ordered GaSe0.75S0.25 (Pm) by LDA → directional harmonic mean hole mass ⟨1/mh*⟩⁻¹ 0.238 m_0
ordered GaTe0.5Se0.5 (P3m1) by r2SCAN+D3(BJ) → directional harmonic mean hole mass ⟨1/mh*⟩⁻¹ 0.175 m_0
Li2TaNbO6 (R3) by r²SCAN → directional harmonic mean hole mass ⟨1/mh*⟩⁻¹ 1.942 m_0
HfZr2TiO8 (C222), (001) biaxial strain, ε = -1% by PBEsol (remark: doubtful) → directional harmonic mean hole mass ⟨1/mh*⟩⁻¹ 2.651 m_0
6H-carborundum, ε_biax = +4.5% in the (0001) plane, all other strains zero by GFN1-xTB (tight binding) → directional harmonic mean hole mass ⟨1/mh*⟩⁻¹ 0.748 m_0, ΔE vs. the undeformed cell 67.47 meV/atom, average in-plane stress (σxx + σyy)/2 (tensile > 0) 19.30 GPa; vs measured: unstrained SiC (6H, P63mc): hole mass = 1 m_e (single overall value)
Bi2Se3 (dibismuth triselenide) (Pnma), (100) biaxial strain, ε = -1% by PBE+D3(BJ) (remark: doubtful) → directional harmonic mean hole mass ⟨1/mh*⟩⁻¹ 0.308 m_0; vs measured: unstrained Bi2Se3 (R-3m): hole mass = 0.12 m_e
WMoS3Se (P3m1) by r2SCAN+D3(BJ) → directional harmonic mean hole mass ⟨1/mh*⟩⁻¹ 0.734 m_0
ordered Hf0.25Ti0.75O2 (C222) by PBEsol (remark: doubtful) → directional harmonic mean hole mass ⟨1/mh*⟩⁻¹ 2.441 m_0